Simulation summary

Compound; Space group; System; Functional; Result; expt.
cubic Cu₇Ag; Fm-3m; Ne interstitial; DFT (r2SCAN); "binding energy of a single interstitial Ne atom -4.80 eV; relaxation volume of one Ne interstitial 22.2 Å3; ΔM_tot of the cell on adding one Ne atom 0.00 Bohr magnetons"; -
cubic Ti₆Ga₂O; Fm-3m; (110)-oriented surface; DFT (r2SCAN); E_surf 2.19 J m⁻²; -
orthorhombic HfZnAl; Imma; (013)-oriented surface; DFT (r2SCAN); E_surf 1.89 J m⁻²; -
monoclinic Ca₇Ag₁₆PdTe₁₆; C2/m; -; HSEsol; total magnetic moment per atom 0.00 μB/atom; -
orthorhombic Hf₅Sn₂; Cmcm; (010)-oriented surface; DFT (r2SCAN); E_surf 1.14 J m⁻²; -
rhombohedral Ga₇Te₁₀; R32; Sr on the Ga site; r2SCAN+rVV10, against HSE06's band edges; "donor level below the CBM 1.33 eV; acceptor transition level relative to the valence band maximum 0.68 eV; energy separation between the deepest defect level and the nearest band edge 0.68 eV"; -
Laves phase Ti₂Ni₃Si; -; (10-10)-oriented surface; DFT (r2SCAN); E_vac − EF 4.14 eV; -
Zn2Ga(BC4N4)3(CN)4; P3m1; -; r2SCAN+rVV10; total magnetic moment per atom 0.00 μB/atom; -
Ag2In2TeSe3; C2; neutral Ag vacancy, Ag-rich; r2SCAN+rVV10; defect formation enthalpy ΔHf 0.57 eV; -
cubic RhPS; P2₁3; -; DFT (r2SCAN); bulk modulus K 173 GPa; -
cubic lanthanum zirconate; Fd-3m; -; DFT (r2SCAN); "mass per unit volume 6.01 g/cm3; formation energy with respect to competing phases -56 meV per atom; cohesive energy Ec 7.35 eV atom⁻¹"; density 5940 kg/m³
Sc8Ti9InB36; R-3m; -; DFT (r2SCAN); total magnetic moment per atom 0.00 μB/atom; -
monoclinic Cu₂Al₂TeS₃; C2; Zn interstitial; the study of a defect (r2SCAN, against HSE06's band edges); "E_f(defect) at EF = (EV + EC)/2 for the most favorable chemical potentials 2.77 eV; energy to form the interstitial from its elemental reservoir at a mid-gap Fermi level 2.01 eV"; -
Pd; Im-3m; no spin; r2SCAN+rVV10; "mass per unit volume 11.93 g/cm3; cohesive energy Ec 4.39 eV atom⁻¹; total DOS at the Fermi energy 1.203 per eV per atom"; "Pd (cubic, Fm-3m): density 12.02 g/cm³ (293 K); Pd (fcc, Fm-3m): cohesive energy 3.91 eV per atom (sublimation energy)"
orthorhombic octasulfur monoxide; Pca2₁; Na interstitial; the study of a defect in DD-RSH-CAM (with r2SCAN+rVV10's lattice and size correction); "depth of the defect donor level below the conduction band edge (DD-RSH-CAM functional) 1.31 eV; DD-RSH-CAM acceptor transition level of the defect relative to the valence band maximum 3.32 eV; DD-RSH-CAM depth of the defect's deepest level from the nearer band edge 1.31 eV"; -
orthorhombic LiPt₂Ge; Cmcm; -; DFT (r2SCAN); total magnetic moment per atom 0.00 μB/atom; -